Calculated properties

[DFT (r2SCAN)] Si (Fd-3m, no. 227), interstitial Co at the perfect screw dislocation, Burgers vector 1/2⟨110⟩, line along ⟨110⟩, core structure: glide set, reconstructed with a double period, one defect per 15.4 Å of line: shortest interatomic distance from Co in the bulk crystal (charge state +1) = 2.41 Å, Löwdin partial charge of Co in the bulk for the +1 charge state = 0.77 e, m_Hirshfeld(Co) in the bulk, q = +1 = 1.61 μ_B
[DFT-PBEsol] Nb (Im-3m), Co on Nb's site at the 1/2⟨111⟩ screw dislocation, Burgers vector 1/2⟨111⟩, line along ⟨111⟩, one defect per 8.5 Å of line: d_NN(Co) at the dislocation core = 2.67 Å, Loewdin partial charge of the cobalt atom at the dislocation core = 0.38 e, separation between the most favourable binding site and the centre of the dislocation core = 8.9 Å, Voronoi excess volume of its most favourable core site before segregation = -0.6 %
[DFT (r2SCAN)] Co atom inserted into amorphous Ge2As3Se5, in the +1 charge state, mean over the most stable site of each cell (remark: this method missed its lab check; a learned potential made the glass; the guest binds to a flaw of the glass in some cells): distance between Co and the closest atom = 2.38 Å